H-occupied O vacancy in amorphous In-Ti oxide with In:Ti = 5:1, mean value over the sites / HSE06 (relaxed in HSE06) (remark: a learned potential made the glass; not checked against measurements) / reaction energy of H₂ gas with the vacancy to fill it, per H atom, charge 0 empty and +1 filled, Fermi level at the conduction band edge (CBM), negative if favorable: -0.38 eV